Computed values

crystal	system	method	remark	Bader charge of O (ground state) [e]	Bader charge of O (with the core hole, counting its charge) [e]
amorphous HfO2 bearing 6.7 fluorine atoms per square nanometer	surface O atom (bonded to 3 Hf, and to Cl of the adsorbate; 2.6 Å below the adsorbate-free surface's top heavy atom) beside intact adsorbed ClF3, areal coverage of 0.84 per square nanometer	r2SCAN on r2SCAN+rVV10 geometries	one small patch, and a learned potential made the glass; the surface is metastable, as it has a lower form; partly dissociated, with a bond stretched by over 18%; at best metastable, as a reacted form is lower	-1.16	-0.76